Simulation summary

Task: estimate the GGA-PBEsol result for Al substituting for Si in 3C-SiC in F-43m (1 in 27) (remark: doubtful).
Answer: net spin magnetic moment per cell 0.002 μB and highest spin magnetic moment among all atomic sites 0.000 μB